Calculated properties

Hf₂ZnN₃ [R3m, No. 160], wavelength: 633, thickness: 10
functional: PBEsol
least plasma energy over polarisations: 1.90 eV
width of the clear window above the lowest plasmon: 0.33 eV
reflectance at 633 nm: 28 %
plasmonic quality −ε1/ε2 at 633 nm: 0.00
lightness L*: 67
redness a*: -10